* Mg4VO5 (I4/m): r2SCAN+U net magnetic moment 0.00 μB per atom
* TiFeAs (P-62m): r2SCAN meta-GGA net magnetic moment 0.00 μB per atom
* K3Sb (P6_3/mmc): r2SCAN+rVV10 net magnetic moment 0.00 μB per atom
* CdAl4As4S (R3m): r2SCAN meta-GGA net magnetic moment 0.00 μB per atom
* B2 CoGa: r2SCAN meta-GGA net magnetic moment 0.00 μB per atom
* Zr4C3N (R-3m): r2SCAN meta-GGA net magnetic moment 0.00 μB per atom
* rock-salt CaTe (Fm-3m): r2SCAN meta-GGA net magnetic moment 0.00 μB per atom
* Mg4HgS5 (R3m): r2SCAN meta-GGA net magnetic moment 0.00 μB per atom
* Co2GaSn (Fm-3m): r2SCAN meta-GGA net magnetic moment 0.38 μB per atom
* F (Cmce): r2SCAN+rVV10 net magnetic moment 0.00 μB per atom
* SrGdNiO4 (I4mm): r2SCAN meta-GGA (remark: the magnetic order is undecided) net magnetic moment 0.00 μB per atom
* Mn4Co5Ga (R-3m): r2SCAN meta-GGA (remark: the magnetic order is undecided) net magnetic moment 0.00 μB per atom